AlB5N4P2 [Amm2], at 4.5 GPa by PBE+D3(BJ) (remark: doubtful) -> hole eff. mass (directional harmonic avg.) 0.488 m_0
cinnabar mercury telluride, under biaxial strain of +2% in the (0001) plane, other dimensions fixed by GGA-PBEsol -> hole eff. mass (directional harmonic avg.) 0.830 m_0, E(ε) − E(0) 5.000 meV/atom, average of the two in-plane principal stresses (tension taken as positive) 1.349 GPa; vs expt.: unstrained HgTe (F-43m): hole mass 0.5 m_e
Ba₂ZrTiO₆ [No. 38], +1% strain along the [100] axis, no transverse cell relaxation by LDA+U -> hole eff. mass (directional harmonic avg.) 1.348 m_0
SrCaSn₂O₆ [No. 121] by DFT-LDA (remark: doubtful) -> hole eff. mass (directional harmonic avg.) 1.599 m_0
SnSi₅C₆ [No. 6], -1.5% (001) biaxial strain by GFN1-xTB (tight binding) -> hole eff. mass (directional harmonic avg.) 0.918 m_0, E(ε) − E(0) 7.762 meV/atom, average of the two in-plane principal stresses (tension taken as positive) -7.360 GPa
SiC [P-6m2], +1% uniaxial strain along [1-100] by GFN1-xTB (tight binding) (remark: doubtful) -> hole eff. mass (directional harmonic avg.) 1.734 m_0; vs expt.: SiC (6H, P63mc): hole mass 1 m_e (p-type, Hall measurements)
CaCrCl5 [C2/c] by GGA-PBEsol (remark: doubtful) -> hole eff. mass (directional harmonic avg.) 2.940 m_0
AuAlCl₄ [No. 12] by GLLB-SC -> hole eff. mass (directional harmonic avg.) 2.712 m_0